Calculated properties

## rhombohedral LaGaO3 (R-3c, rhombohedral), -0.75% equibiaxial strain in (0001)
DFT (PBEsol) results
length of lattice vector a: 5.485 Å
c-axis lattice parameter: 13.34 Å
density: 7.354 g/cc
mean NN distance: 2.051 Å
distance from gallium to the closest atom in its first coordination shell: 1.967 Å
first-shell Ga bond distance (max.): 1.967 Å
measured: unstrained LaGaO3 (high-temperature, LaAlO3 type, R-3c): a = 5.579, c = 13.54 Å (high-temperature phase, hexagonal axes); unstrained LaGaO3 (perovskite, Pnma): density 7.208 g/cm³ (from unit-cell volume)